According to PBEsol+DMFT at 600 K with a fixed double counting, paramagnetic, MnGaGe (P4/nmm) has a PM-state E_gap (DMFT) of 0.0 eV, a largest unscreened (instantaneous) local moment along one axis within DMFT of 3.00 μB and a long-lived local magnetic moment (DMFT) of 2.55 μB.
At the HSE06 level, HgFe2O4 (Fd-3m) shows an enthalpy of formation of -1.3 eV/atom.
At the r²SCAN level, V4GaC2(0 2 1) surface (Cmcm) shows a surface energy of 2.7 J/m2.
According to r2SCAN+U, V5O12 (P21/c) has a compression modulus of 48 GPa.